Calculated properties

Task: estimate the r2SCAN result for TiRh2Cu [P4/mmm, no. 123].
Answer: N(EF) 0.96 per eV per atom

Q: What does r2SCAN+rVV10 give for Ti3TaSe8 [R-3m, no. 166]?
A: The N(EF) is 0.42 per eV per atom.

Q: What does r2SCAN give for Ba2Pd3Au [R-3m]?
A: The N(EF) is 0.57 per eV per atom.

Q: What does r2SCAN+rVV10 give for La4GeSb2Se [P2/m, no. 10]?
A: The N(EF) is 0.12 per eV per atom.

Task: estimate the r2SCAN result for PdPt5Cu4 [P4/mmm, no. 123].
Answer: N(EF) 1.06 per eV per atom

Task: estimate the r2SCAN+rVV10 result for Y4SnS2 [Cmcm, no. 63].
Answer: N(EF) 0.71 per eV per atom

Q: What does r2SCAN give for Fe2TaGe [Fm-3m, no. 225]?
A: The N(EF) is 0.26 per eV per atom.

Task: estimate the r2SCAN result for Mg2BiN [R-3m, no. 166].
Answer: N(EF) 0.097 per eV per atom

Task: estimate the r2SCAN result for FeCo4 [I4/mmm, no. 139].
Answer: N(EF) 0.79 per eV per atom

Task: estimate the r2SCAN result for CrRhPt2 [I-4m2, no. 119].
Answer: N(EF) 1.06 per eV per atom

Task: estimate the r2SCAN result for Ca5Rh19P12 [P-62m, no. 189].
Answer: N(EF) 0.59 per eV per atom

Task: estimate the r2SCAN result for Sr2Pd4InAs3 [P-4m2, no. 115].
Answer: N(EF) 0.54 per eV per atom

Q: What does r2SCAN give for U2Ni12P7 [P-6, no. 174]?
A: The N(EF) is 0.69 per eV per atom.

Q: What does r2SCAN give for Sr3In2Sn4 [C2/m, no. 12]?
A: The N(EF) is 0.38 per eV per atom.

Task: estimate the r2SCAN+rVV10 result for SnSiP [Cmcm, no. 63].
Answer: N(EF) 0.16 per eV per atom

Task: estimate the r2SCAN result for Ca2MgZn4Si3 [P-4m2].
Answer: N(EF) 0.19 per eV per atom